| Formula | Space group | Method | Lattice constant a [Å] | Lattice constant b [Å] | Cell parameter along the c axis [Å] | Crystal density [g/cm3] | Mean NN distance [Å] | β angle of the conventional unit cell [deg] |
|---|---|---|---|---|---|---|---|---|
| Si6C5Ge | Cm | DFT-PBE | 17.04 | 3.165 | 5.309 | 3.494 | 1.934 | 90.17 |